formula; case; theory; remark; CQ(¹¹B) [MHz]; asymmetry parameter η; site spin magnetisation (Voronoi-cell integration) [electrons]; s-projected spin magnetization within the atom's PAW sphere [electrons]; p contribution to the site's PAW-sphere spin magnetisation [electrons]
h-BN; oxygen–silicon defect pair (ON–SiB), at the measured lattice, charge -1, spin 1/2, about C1 symmetry, nucleus: B with 3 N at 1.43 to 1.46 Å, 2.69 Å from the atom with the most spin; DFT-HSE06; this charge is never the stable one; 3.71; 0.10; 0.008; 0.002; 0.004